Y2Co4InGe3 (space group P-4m2) / r2SCAN / mean Bader effective charge QB of Y 1.73 e / mean Bader effective charge QB of Co -0.45 e / mean Bader effective charge QB of In 0.05 e / mean Bader effective charge QB of Ge -0.57 e